TiO2(101) [I4_1/amd] grown on MgB9N(10-11) [R-3m] by r2SCAN+rVV10 -> work of separation W_sep 2.19 J/m², shortest nearest-neighbour distance across the interface 1.41 Å, interface dipole (ID) 0.721 eV
HfSe2(0001) [P-3m1]/TeO2(110) [P4_12_12] heterointerface by r2SCAN+rVV10 with HSE06 band edges -> hole barrier from the film into the substrate -0.0223 eV, electron barrier from the substrate into the film -3.15 eV
a-Al2O3/NiZr interface by r²SCAN (remark: a learned potential made the glass) -> Φm of the separated electrode 3.41 eV, unrelaxed work of separation 3.00 J/m²
TiRu(100) [Pm-3m] grown on Cu(111) [Fm-3m], fit 3 by r2SCAN+rVV10 -> work of separation W_sep 3.55 J/m², shortest nearest-neighbour distance across the interface 2.47 Å, Φ(film) − Φ(substrate) -1.07 eV
Pm-3m BaNbO3(110) on F-43m CdS(110) by r2SCAN+rVV10 with HSE06 band edges (remark: this method failed a lab check: a barrier's change between two metals on one substrate) -> ΦBn -0.487 eV, ΦBp 2.60 eV
Fm-3m NaBr(110) on I-42d CuGaS2(110) by r2SCAN+rVV10 with HSE06 band edges -> hole barrier from the film into the substrate -2.46 eV, electron barrier from the substrate into the film 0.694 eV
ZnSe(110) [F-43m] grown on Cs2O(0001) [R-3m] by r2SCAN+rVV10 -> work of separation W_sep 0.253 J/m², shortest nearest-neighbour distance across the interface 3.58 Å, interface dipole (ID) 1.87 eV
P42/mnm SnO2(110) on F-43m SiC(110) by r2SCAN+rVV10 -> work of separation W_sep 1.81 J/m², shortest nearest-neighbour distance across the interface 1.68 Å, interface dipole (ID) 0.891 eV
Immm Na2PtO2(001) on F-43m ScPtSb(110) by r2SCAN+rVV10 -> work of separation W_sep 1.06 J/m², shortest nearest-neighbour distance across the interface 2.15 Å, interface dipole (ID) -2.46 eV
2L-SbAsO4 by r2SCAN+rVV10 -> ideal work of separation 0.435 J/m², interfacial shear stiffness 37.8 GPa/nm, interlayer gap d_gap (nucleus to nucleus) 1.94 Å
Ni4GaGe (space group Pmc21) by r2SCAN+rVV10 -> rigidity modulus 72 GPa, Young's modulus of elasticity 193 GPa
LaSi2 (space group P6/mmm) by r²SCAN (remark: the crystal is unstable) -> energy liberated by reaction with solid Al 0.24 eV per Al atom
Cd0.875Mg0.125S0.625Te0.375/Hg0.4375Zn0.5625S0.25Te0.75 on GaSb(110) by HSE06 + spin-orbit coupling -> electron barrier from the first layer into the second layer -0.191 eV, hole barrier from the first layer into the second layer -0.498 eV, calculated energy gap of the first layer 1.38 eV, calculated energy gap of the second layer 0.696 eV
Nb5Ge3(110) [I4/mcm] on AlSb(110) [F-43m] by r2SCAN+rVV10 with HSE06 band edges (remark: this method failed a lab check: a barrier's change between two metals on one substrate) -> ΦBn 0.965 eV, ΦBp 0.589 eV
SiGe(001) covered by Ru by r2SCAN with HSE06 band edges -> ΦBn 0.665 eV, ΦBp 0.369 eV
Pd(110) [Fm-3m] on Ba2ZnAs2(110) [Ibam], fit 2 by r2SCAN+rVV10 with HSE06 band edges (remark: this method failed a lab check: a barrier's change between two metals on one substrate) -> ΦBn 0.256 eV, ΦBp 0.860 eV